formula & case & theory & result \\
\hline
[Ba(C3H2O4)(H2O)8](aq) & tricapped trigonal prismatic, singlet, ligand bound by 1 carboxyl O; ligand, in any protonation state: malonate & ωB97M-V/SMD//B3LYP-D4 with no outer waters & intrinsic atomic orbital (IAO) charge of the Ba atom 1.82 e; net IAO partial charge on the bound malonate -1.77 e; mean IAO fragment charge per aquo ligand -0.01 e; most positive IAO partial charge among the hydrogen atoms 0.423 e \\
[Ba(C2O4)(OH)(H2O)6]- in aqueous media & distorted dodecahedral, singlet, ligand bound by 1 carboxyl O; ligand, in any protonation state: oxalate & ωB97M-V/SMD//B3LYP-D4 with no outer waters & intrinsic atomic orbital (IAO) charge of the Ba atom 1.83 e; intrinsic atomic orbital charge on the oxalate ligand -1.76 e; mean IAO fragment charge per aquo ligand -0.04 e; sum of IAO atomic charges over the OH ligand -0.82 e; most positive IAO partial charge among the hydrogen atoms 0.423 e \\